Simulation summary

Calculations on ordered W₁.₅Mo₀.₅CrN₃ (R3) with optB86b-vdW (remark: doubtful: it includes the strain energy of another functional's geometry) yield an energy of mixing from WMoN2 and WCrN2 in the R3 structure of 12.05 meV/atom. With RPBE, we obtain for the (001) Ni₃Al₄ surface (C2/m) (slab thickness = 13.7 Å) a density of states within about 0.2 eV of the Fermi level of 0.549 states/eV per atom.